Within PBEsol+D3, a Se_Sb center (site 3 of 4) in CdAl4Sb4S (R3m, rhombohedral) (substituted fraction x = 1/16) (remark: doubtful: the moment doesn't fit the electron count, so bands are partly filled on this k-mesh) is found to have a cell spin magnetic moment of 0.554 μB and a maximum local spin moment of 0.070 μB.
Within r²SCAN, a Rh_Ti center in γ-titanium monoaluminide (P4/mmm, tetragonal) (x_Rh = 6.25%) is found to have an a-axis lattice constant of 2.808 Å, a c of 4.033 Å, a mean dopant–neighbour distance over the 12 closest atoms of 2.791 Å and a ΔV_atom/V_atom of -0.983 %.
SrSnTeO6 (P312, trigonal) was studied in HISS+SOC, where its calculated band gap equals 5.69 eV.
Sc2S (P63/mmc, hexagonal) was studied in r²SCAN, where its volume per atom equals 21.0 Å^3/atom.
Within MS0, La substituting for Ba in BaMgTe2O7 (Ama2) (1 in 4) (remark: doubtful: a missing or small moment may come from starting with too little spin, or none) is found to have a calculated widest band gap in the vicinity of the Fermi level of 2.020 eV and a calculated E_gap (HOMO-LUMO) of 0.000 eV.
Within GGA-PBEsol, Na2CuAs (Cmcm, orthorhombic) is found to have a K0 of 33 GPa.
Within r²SCAN, HfMnAu4 (P4/mmm, tetragonal) is found to have an electronic DOS in a window of about ±0.2 eV centered on the Fermi energy of 0.352 states/eV per atom, a spin polarization near the Fermi level of 19.45 % and a maximum local spin moment of 4.152 μB.
Within SCAN+rVV10, the (100) surface of BaGaAl (P4/nmm) (6.7 Å film) (remark: doubtful) is found to have a work function of 3.00 eV.
Within DSH, a neutral I_Ca center (next to 2 Bi, 2 I and 2 Te) in Ca4BiTe2I (I4/mmm, tetragonal) (32-atom host supercell) is found to have a calculated widest band gap in the vicinity of the Fermi level of 1.410 eV, a cell spin magnetic moment of 1 μB and a maximum local spin moment of 0.146 μB.
Within r²SCAN, Ag9Zn2Al (P4/mmm, tetragonal) is found to have an electronic DOS in a window of about ±0.4 eV centered on the Fermi energy of 0.285 states/eV per atom.
Within HSE, Sr4SbAsBr2 (I-4m2) is found to have a K0 of 26 GPa.
The (110) facet of HgTl (Pm-3m, cubic) (5.3 Å thick film) was studied in optB86b-vdW (remark: doubtful: it includes the strain energy of another functional's geometry), where its surface energy γ equals 0.43 J m-2.
Within r²SCAN, RuO2 (Pa-3) is found to have an electronic DOS in a window of about ±0.4 eV centered on the Fermi energy of 0.510 states/eV per atom.
MgLaRhGe2 (I-4m2, tetragonal) was studied in HSEsol, where its electronic DOS in a window of about ±0.2 eV centered on the Fermi energy equals 0.296 states/eV per atom.
Within r²SCAN, a thin film exposing the (101) face of TiHg (about 14 Å thick, with silver in place of the outermost mercury) is found to have an electronic DOS in a window of about ±0.2 eV centered on the Fermi energy of 0.734 states/eV per atom, a spin polarization near the Fermi level of 14.20 % and a maximum local spin moment of 1.266 μB.
LaAgS2O8 (P-3m1, trigonal) was studied in WC, where its formation energy equals -1.79 eV atom⁻¹.